mBEEF gives NaYSeTe [R3m] a hole conductivity effective mass (directional harmonic mean) of 0.477 m_e.
PBEsol predicts that Zn4Si3GeN8 [P1] (remark: doubtful) has a hole conductivity effective mass (directional harmonic mean) of 1.622 m_e.
LDA gives KNa2YCl6 [R3] (remark: doubtful) a hole conductivity effective mass (directional harmonic mean) of 5.463 m_e.
PBEsol gives Rb2Na4Ag2SO3 [Pm] a hole conductivity effective mass (directional harmonic mean) of 1.887 m_e, a G_Hill of 12.98 GPa, a Hill-averaged Young's modulus of 33.90 GPa, a frequency of the highest optical mode at Γ in the computed cell of 578.1 cm-1, a VRH Poisson's ratio of 0.306 and an aggregate compressional wave velocity VP of 3.574 km/s.
r2SCAN gives Na2RuZnC6N6 [Fm-3m] a hole conductivity effective mass (directional harmonic mean) of 1.809 m_e.
HSE06 predicts that Sr4Mg4Si3Ge [Pm] has a hole conductivity effective mass (directional harmonic mean) of 0.245 m_e and a ΔH_mix relative to SrMgSi (Pnma) and SrMgGe (Pnma) of 0.149 meV/atom.
LDA predicts that MgHg2Zn2Te5 [R3m] has a hole conductivity effective mass (directional harmonic mean) of 0.119 m_e.
PBEsol predicts that Rb2AgBi [Cmcm] (remark: doubtful) has a hole conductivity effective mass (directional harmonic mean) of 1.861 m_e.
r2SCAN gives Ba2SrSnSe3S [Pm] (remark: doubtful) a hole conductivity effective mass (directional harmonic mean) of 0.538 m_e.
MGGAC predicts that CuInSe2 [I-42m] has a hole conductivity effective mass (directional harmonic mean) of 2.430 m_e. Measurements on CuInSe2 (chalcopyrite, I-42d) find a hole mass of 0.72 m_e (Burstein-Moss shift).
PBEsol predicts that FrRbK2OBr2 [I4mm] (remark: doubtful) has a hole conductivity effective mass (directional harmonic mean) of 1.626 m_e.
LDA gives Cs3Rb3ZnHg2Te3 [Imm2] (remark: doubtful) a hole conductivity effective mass (directional harmonic mean) of 1.478 m_e.